First-principles data

CaLaZnIn (No. 216) by DFT (r2SCAN) => Ca–In nearest-neighbor distance 3.31 Å, Ca–Zn nearest-neighbor distance 3.31 Å, La–Zn nearest-neighbor distance 3.31 Å
Sr2PdPt3Al4 (P-4m2) by DFT (r2SCAN) => Pd–Al nearest-neighbor distance 2.52 Å, Pt–Al nearest-neighbor distance 2.52 Å, Sr–Pd nearest-neighbor distance 3.31 Å
Y10Si17 (No. 44) by DFT (r2SCAN) => shortest Si–Si bond length 2.32 Å, Y–Si nearest-neighbor distance 2.93 Å
Y6Mg5Zn (No. 65) by DFT (r2SCAN) => Y–Zn nearest-neighbor distance 3.16 Å, Y–Mg nearest-neighbor distance 3.22 Å
CsPu2Br6 (No. 162) by r²SCAN+U => Pu–Br nearest-neighbor distance 2.96 Å, Cs–Br nearest-neighbor distance 3.66 Å
CeBr3Cl (No. 74) by r²SCAN+rVV10 => Ce–Br nearest-neighbor distance 2.67 Å, Ce–Cl nearest-neighbor distance 2.72 Å
Fr3Rh2H9 (No. 194) by DFT (r2SCAN) => Rh–H nearest-neighbor distance 1.59 Å, Fr–H nearest-neighbor distance 3.22 Å
NiPdCu2 (No. 59) by DFT (r2SCAN) => Ni–Cu nearest-neighbor distance 2.52 Å, Pd–Cu nearest-neighbor distance 2.57 Å
CsBeCrSe3 (No. 63) by r²SCAN+rVV10 => Be–Se nearest-neighbor distance 2.21 Å, Cr–Se nearest-neighbor distance 2.56 Å, Cs–Se nearest-neighbor distance 3.57 Å
SrLa4N5 (No. 71) by DFT (r2SCAN) => La–N nearest-neighbor distance 2.46 Å, Sr–N nearest-neighbor distance 2.67 Å
Pd8Ga2Se (No. 12) by DFT (r2SCAN) => Pd–Ga nearest-neighbor distance 2.44 Å, Pd–Se nearest-neighbor distance 2.51 Å
Sc5RhPd2 (Pbam) by DFT (r2SCAN) => Sc–Rh nearest-neighbor distance 2.55 Å, Sc–Pd nearest-neighbor distance 2.66 Å
Mg3AuIn (No. 12) by DFT (r2SCAN) => Mg–Au nearest-neighbor distance 2.69 Å, Au–In nearest-neighbor distance 2.89 Å
Sc2Mn3Co (No. 63) by DFT (r2SCAN) => shortest Mn–Mn bond length 2.51 Å, Mn–Co nearest-neighbor distance 2.54 Å, Sc–Co nearest-neighbor distance 2.91 Å
Rb2Cu2HgCl6 (No. 12) by r²SCAN+rVV10 => Cu–Cl nearest-neighbor distance 2.20 Å, Hg–Cl nearest-neighbor distance 2.64 Å, Rb–Cl nearest-neighbor distance 3.30 Å
Rb3PmSb2Te6 (No. 12) by r²SCAN+rVV10 => Sb–Te nearest-neighbor distance 3.09 Å, Pm–Te nearest-neighbor distance 3.16 Å, Rb–Te nearest-neighbor distance 3.60 Å
Ag3AuF6 (No. 14) by DFT (r2SCAN) => Au–F nearest-neighbor distance 1.96 Å, Ag–F nearest-neighbor distance 2.16 Å
BaSr5S6 (C2/m) by r²SCAN+rVV10 => Sr–S nearest-neighbor distance 2.97 Å, Ba–S nearest-neighbor distance 3.11 Å
Cu3O4 (No. 14) by DFT (r2SCAN) => Cu–O nearest-neighbor distance 1.85 Å
La4Y3MgTe8 (No. 166) by r²SCAN+rVV10 => Mg–Te nearest-neighbor distance 2.98 Å, Y–Te nearest-neighbor distance 3.07 Å, La–Te nearest-neighbor distance 3.22 Å
CsSeO3F (P21/c) by DFT (r2SCAN) => Se–O nearest-neighbor distance 1.61 Å, Se–F nearest-neighbor distance 1.77 Å, Cs–O nearest-neighbor distance 3.10 Å
CaTiRuO6 (No. 147) by DFT (r2SCAN) => Ru–O nearest-neighbor distance 1.87 Å, Ti–O nearest-neighbor distance 1.88 Å, Ca–O nearest-neighbor distance 2.36 Å
VRuRhAl (No. 216) by DFT (r2SCAN) => Ru–Al nearest-neighbor distance 2.59 Å, V–Rh nearest-neighbor distance 2.59 Å, V–Ru nearest-neighbor distance 2.59 Å
SrZn6Ga2 (No. 123) by DFT (r2SCAN) => Zn–Ga nearest-neighbor distance 2.54 Å, shortest Zn–Zn bond length 2.70 Å, Sr–Ga nearest-neighbor distance 3.26 Å